DFT results

crystal, space group, case, method, remark, result
silicon-I, -, "Ta(Si), charge -1, spin 1, about Td symmetry, nucleus: Si with 4 Si at 2.36 Å, 6.67 Å from the atom with the most spin, mean of 12 alike", PBEsol on HSE06 geometries, the isotropic part lacks core polarization, isotropic ²⁹Si hyperfine coupling a -3.09 MHz; axial ²⁹Si hyperfine coupling b (A∥ = a + 2b) -0.05 MHz
NH3* + F* → NH2* + HF* over Mo(110) at an F precoverage of 7.1 per nm², -, cell cross-section 1.12 nm^2, optB88-vdW//rev-vdW-DF2, "the same calculation in rev-vdW-DF2 missed its lab check on clean surfaces' barriers; the layer rearranges into a higher form than its reference, and a lower one may exist", "activation barrier from the separately adsorbed reactants 1.03 eV; energy of the transition state less that on the clean surface, both relative to the gas 0.33 eV"
unsupported 8-cation-layer (011) slab cleaved from ferroelectric o-ZrO2 (Pca21), -, "polar c axis, 38 Å² surface cell with 4 H2O adsorbed per face and 1 H⁺ moved from the P+ face to the P− face", r2SCAN+rVV10, not checked against measurements, mean Bader charge of H2O bound to no cations (at the polarization's positive face) -0.01 e; mean bond length of H2O bound to 1 cation (at the polarization's positive face) 2.19 Å; mean Bader charge of H2O bound to 1 cation (at the polarization's positive face) 0.00 e
"pyrrole adsorbed on hydroxylated anatase TiO2(001), with 4.7 terminal OH per nm²", -, "adsorbed as the whole molecule, 0.78 per square nanometre", r2SCAN+rVV10, the real surface's reconstruction is left out, "shortest bond from adsorbate C to surface Ti 2.78 Å; shortest hydrogen bond (N-H···O, from the adsorbate's H to the acceptor) 2.04 Å; largest change in C-C bond length on adsorption 0.014 Å; largest change in N-H bond length on adsorption 0.011 Å"
titanium disilicide, "Fddd, orthorhombic", "free-standing 0.41 nm thick (010) film, 6-atomic-layer slab, Si termination on both sides, each truncated 0.72 Å above the underlying Ti layer, current in the [10-1] direction at 300 K, axes chosen so that a < b < c", RPBE on rescaled r2SCAN geometries, not checked against measurements; partly reconstructed from the ideal cut; very sensitive to the Fermi level, ballistic conductance per width (Fermi level shifted by -0.2 eV) 2.31 G₀/nm; ballistic conductance per width (Fermi level shifted by -0.1 eV) 2.10 G₀/nm; ballistic conductance per width (Fermi level shifted by +0.1 eV) 0.996 G₀/nm; ballistic conductance per width (Fermi level shifted by +0.2 eV) 1.31 G₀/nm
silylation channel of the gas-phase InCl3 + Si2H6 reaction leading to In(SiH3)Cl2 + SiH3Cl, -, -, PW6B95-D3(BJ)//ωB97X-D3(BJ), not checked against measurements, "activation enthalpy at 298 K (from separated reactants, singlet path) 93.0 kJ/mol"
amorphous indium zinc oxide with an atomic In:Zn ratio of 2:1, -, "Zn atom (bonded to 4 O; 3.20 Å from the defect) at interstitial H (charge +1; as a hydroxyl; nearest metals Zn at 2.4 Å, In at 2.7 Å, In at 2.7 Å, Zn at 2.8 Å and In at 2.9 Å)", LAK on r2SCAN geometries, such values missed their lab check; a learned potential made the glass; includes a lasting rearrangement of the glass, quadrupole coupling C_Q of ⁶⁷Zn 25.2 MHz
elementary step CH2CH* + * → CH2* + CH* on Co(0001), -, -, harmonic transition-state theory on optB88-vdW//rev-vdW-DF2, the same calculation in rev-vdW-DF2 missed its lab check on barriers, "log10 of the forward rate constant in s⁻¹ (200 °C) 4.6; log10 of the forward rate constant in s⁻¹ (300 °C) 6.1; log10 of the forward rate constant in s⁻¹ (400 °C) 7.2; log10 of the backward rate constant in s⁻¹ (300 °C, per site at unit coverages) 6.2"
bare W(110), -, "one impact of a neutral 5 eV Cl atom, incident along the normal, aimed at a point 0.1 Å from the highest W atom, on a line that passes 0.10 Å from W at the top and 1.48 Å from W 2.1 Å below the top, slab at 0 K, at the moment of the greatest force on the projectile", DFT-r2SCAN, "not checked against measurements; one trajectory, not a mean", potential energy (relative to the slab at rest and the projectile far away) 4.39 eV
O_i in low-density a-InGaZnO4 (ρ = 5.53 g/cm³), -, "at a site where it rests at charge 0 as a peroxide ion, with O bonded to Zn at 1.89 Å, In at 2.10 Å, and O bonded to Ga at 1.88 Å, Zn at 2.13 Å", HSE06 (relaxed in HSE06), "a learned potential made the glass; not checked against measurements, and a related check on crystals missed; one site in one model; includes a lasting rearrangement of the glass", effective correlation energy U -0.66 eV
gaseous AlMe(NMe3), -, name: methyl(trimethylamine)aluminium, PBE0-D3(BJ)//ωB97X-D3(BJ), not checked against measurements, vertical ionization energy 6.19 eV; adiabatic ionization energy 5.83 eV
dissociation of adsorbed O2 into 2 O adatoms on Rh(111) at an acetylacetonate coverage of 1.3 nm⁻², -, "1.57 nm² cell, acac: acetylacetonate", RPBE//rev-vdW-DF2, the clean surface's value is doubtful; the clean surface's cell may differ in width, "energy of the transition state less that on the clean surface, both relative to the gas -0.04 eV"
Si-site Ti at the symmetric tilt grain boundary with (112) boundary plane and [1-10] tilt axis in C11b MoSi2, -, "on the Si site under the strongest compression, 1 solute/0.82 nm²", DFT-r2SCAN, not checked against measurements, segregation energy from a substitutional site in bulk MoSi2 (negative if bound) -0.16 eV
aqueous cleavage of the Ti-N bond of Ti(OOH)(OH)2-NHTi(OH)3 (a cluster model of titanium nitride in peroxide) by HO2⁻ (keeping its O-O bond), -, "microsolvated by 3 extra waters, 1 mol/L etchant, metal binds the entering ligand first", ωB97M-V/C-PCM//B3LYP-D4, "this method missed its lab check; the metal has fewer neighbors than in many solids, so may react far more easily than its film; the metal may hold too few waters; ωB97M-V's barriers on metals are below measured ones; forms with a further bridge, which can be much lower, were left out", "Gibbs energy barrier at 25 °C (largest rise from the reactants or any minimum reached first) 34.5 kJ/mol; log10 of the Eyring rate per bond in s⁻¹ (25 °C, 1 mol/L of etchant) 6.7"
amorphous In-Ga-Zn oxide (In:Ga:Zn = 1:3:6), -, "Zn atom (bonded to 4 O; 3.87 Å from the defect) at interstitial H (charge -1; as H on metal; nearest metals Zn at 1.6 Å, Zn at 1.7 Å, Ga at 2.3 Å, Zn at 2.9 Å and Zn at 3.0 Å)", HSE06 on r2SCAN geometries, such values missed their lab check; a learned potential made the glass; usually not the lowest form at this charge, quadrupole coupling C_Q of ⁶⁷Zn 19.5 MHz
zinc-blende AlAs, F-43m, "P on Al's site, neutral, 1e20 defects/cm³", r2SCAN + T-matrix and Boltzmann transport, this method missed its lab check, mean phonon-defect scattering rate from the mass change alone (0.5 THz) 4.4e-05 ns⁻¹; mean phonon-defect scattering rate from the mass change alone (1 THz) 0.00080 ns⁻¹; mean phonon-defect scattering rate from the mass change alone (1.5 THz) 0.0050 ns⁻¹; mean phonon-defect scattering rate from the mass change alone (2 THz) 0.023 ns⁻¹; mean phonon-defect scattering rate from the mass change alone (3 THz) 0.24 ns⁻¹; mean phonon-defect scattering rate from the mass change alone (4 THz) 0.21 ns⁻¹
CO2 adsorbed on Ir(111) precovered with 9.7 O per nm², -, 1.03 nm² cell, rev-vdW-DF2, the search may have missed a lower arrangement of the layer, net Bader charge on the adsorbate -0.01 e; work function change on adsorption -0.05 eV; highest harmonic wavenumber of the adsorbate 2334 cm-1
NbF4 + SiH3F abstraction channel of the gas-phase NbF5 + SiH3 reaction, -, -, CCSD(T)//ωB97X-D3(BJ), the same calculation in ωB97M-V missed its lab check on transition metals' reaction enthalpies, reaction enthalpy at 298 K -112.8 kJ/mol
aqueous-phase H2O2 oxidation of the Ge-Ge bond in a GeH(SiH3)2-GeH3 cluster representing SiGe, -, "+3 explicit H2O, 1 M etchant, 1-step oxidation", r2SCAN-D4/SMD//B3LYP-D4, "this method missed its lab check; the change with temperature is unreliable; B3LYP-D4 and ωB97M-V disagree, so the saddle may be misplaced; ωB97M-V's barriers for Ge and SiGe are far above those from measured etch rates", "log10 of the Eyring rate per bond in s⁻¹ (80 °C, 1 mol/L of etchant) -5.7"
gaseous Zr(SH)4⁺, -, "doublet, cation of: tetrakis(sulfanyl)zirconium", ωB97X-D3(BJ), -, zero-point energy 0.978 eV
SiH2N(CH3)2 + CH4 abstraction channel of the gas-phase SiH3N(CH3)2 + CH3 reaction, -, -, ωB97M-V//ωB97X-D3(BJ), -, Eckart tunneling factor at the highest transition state (100 °C) 2.1; Eckart tunneling factor at the highest transition state (200 °C) 1.6; Eckart tunneling factor at the highest transition state (300 °C) 1.4; Eckart tunneling factor at the highest transition state (400 °C) 1.2
CH3NH* → CH3N* + H* on the Al-terminated Al3Ta(110) surface, -, -, rev-vdW-DF2, this method missed its lab check, activation barrier from the adsorbed reactant 1.41 eV
gas-phase dissociative electron attachment e⁻ + AlH2Me → AlH2⁻ + CH3, -, -, r2SCAN-D4//ωB97X-D3(BJ), not checked against measurements, thermochemical threshold energy at 0 K 2.29 eV
iridium interstitial in amorphous Al2O3, -, "q = +2, E_F = E_g/2 above the VBM, average of the lowest-energy sites of all cells", DD-PBE0 on r2SCAN geometries, not checked against measurements; a learned potential made the glass; the glass settled further in some cells, solution energy (against a free Ir atom) -2.76 eV